Calculated properties

amorphous InGaZnO4 of low density (5.24 g/cm³), O atom (bonded to 1 In, 1 Ga and 1 Zn; to 2 In, 1 Ga and 1 Zn without the defect; 3.74 Å from the defect) at interstitial H (charge -1; as H on metal; nearest metals In at 1.9 Å, In at 2.1 Å, Ga at 3.1 Å, Ga at 3.1 Å and Zn at 3.4 Å) | r2SCAN (remark: such values missed their lab check; a learned potential made the glass; usually not the lowest form at this charge) | C_Q(¹⁷O): -2.74 MHz | EFG asymmetry parameter η: 0.68